Calculated properties

Formula	Space group	System	expt.	Theory	Remark	Result
cadmium(II) chloride	R-3m	-	formation enthalpy = -391.5 kJ/mol (C19, 298.15 K)	PBEsol+D3(BJ)	doubtful: it includes the strain energy of another functional's geometry	ΔH_f -1.2 eV per atom
In5AlN4As2	Cm	-	-	GGA-PBE	-	average distance from As to its 4 nearest neighbors 2.579 Å
PbSn4Se5	I4/mmm	Cl on the Se site (next to 4 Pb and 2 Sn), doped with 20% chlorine	-	r²SCAN	-	computed energy gap between occupied and unoccupied states 0.000 eV
BaSrGa3Al	P3m1	La on the Sr site, 1 in every 4 substituted	-	revPBE	doubtful: it includes the strain energy of another functional's geometry	substitutional energy -0.4 eV
Ga4AlN3P2	Cm	Si on the N site (next to 3 Al and 1 Ga), 1 in every 9 substituted	-	PET-OMAD-S (machine-learned potential)	-	substitutional energy 3.3 eV
LaBi2FeO6	R3	neutral O vacancy defect (4-fold site), 30-atom cell, chemical potentials of the pure elements	-	WC	doubtful: it includes the strain energy of another functional's geometry	E_form 4.1 eV
AlInO3	R3c	-	-	GGA-PBE	-	Hill shear modulus 94.39 GPa; aggregate Young's modulus Y (VRH) 238.4 GPa; single-crystal elastic constant C11 351.5 GPa; single-crystal elastic constant C12 142.8 GPa; single-crystal elastic constant C13 81.35 GPa
cadmium germanium phosphide	R3m	-	-	rev-vdW-DF2	-	density of states within about 0.4 eV of the Fermi energy 0.269 states/eV per atom
YCu2	Imma	-	-	LDA	-	density of states within about 0.4 eV of the Fermi energy 0.632 states/eV per atom
GeSi4	Cm	neutral Si vacancy defect (site 4 of 8), 30-atom simulation cell	-	GGA-PBE	-	computed energy gap between occupied and unoccupied states 0.000 eV
CoCu (11-20)	P-6m2	7.4 Å thin film	-	GGA-PBEsol	-	workfunction 4.5 eV
TiMoSi4	F222	-	-	PET-OMat-S (machine-learned potential)	-	ΔH_f -0.5 eV per atom
ZrHf3O8	P2/m	N on the O site (site 3 of 4), 1 in every 16 substituted	-	SevenNet-l3i5 (machine-learned potential)	-	substitutional energy 5.4 eV
Pt2CdZn (110)	P4/mmm	8.2 Å thin film	-	r²SCAN	-	density of states within about 0.2 eV of the Fermi energy 0.323 states/eV per atom
Pb4SiGe (101)	P4/mmm	16.6 Å thin film	-	SevenNet-0 (machine-learned potential)	-	E_surf 0.3 J/m²
TiMoN2	P-6	W on the Mo site (site 1 of 3), 1 in every 9 substituted	-	SevenNet-l3i5 (machine-learned potential)	-	substitutional energy 0.2 eV